{"compound": "amorphous InGaZnO4 generated with a cooling rate of 270 K/ps", "system": "In atom (bonded to 6 O; 3.98 Å from the defect) at an O vacancy holding two H (charge +2; as one H on metal and a hydroxyl; the missing O was bonded to 2 In and 2 Zn; nearest metals Zn at 1.7 Å, Zn at 1.9 Å, In at 2.9 Å, In at 3.4 Å and Ga at 3.5 Å)", "method": "LAK on r²SCAN geometries", "remark": "such values missed their lab check, which had only other elements; a learned potential made the glass; includes a lasting rearrangement of the glass", "QCC C_Q for In-115 [MHz]": 264}